Calculated properties

Calculations on Co₄CuAgAl₂ in No. 65 with EAM (force field) yield a volume per atom of 14 Å³ per atom.

Calculations on Cs₂Cd₂SnTe₄ in No. 12 (ε_[100] = -2%, uniaxial) with DFT-PBEsol yield a volume per atom of 36 Å³ per atom.

Calculations on Sc2GaN3 in I4/mmm (at 3 GPa) with PET-OMat-S (machine-learned potential) yield a volume per atom of 11 Å³ per atom.

With PET-OMat-S (machine-learned potential), we obtain for Sn₂SiGe₂ in No. 160 (at 8 GPa) a volume per atom of 25 Å³ per atom.

With DFT-HSE06, we obtain for K₂MgSnTe₄ in No. 121 a volume per atom of 35 Å³ per atom.

With DFT-PBEsol, we obtain for MgHg4SeTe4 in Imm2 a volume per atom of 33 Å³ per atom.

With r2SCAN+rVV10, we obtain for TiPdSi in No. 189 a volume per atom of 15 Å³ per atom.

With PET-OMat-S (machine-learned potential), we obtain for Gd3YO in Pm-3m (at 0.5 GPa) a volume per atom of 25 Å³ per atom.